At the PW91 level, YFe₂Si₂ (space group I4/mmm) (+2% biaxial strain in (001), no Poisson relaxation) shows an electronic density of states near the Fermi level (within about 0.2 eV) of 0.847 states/eV per atom.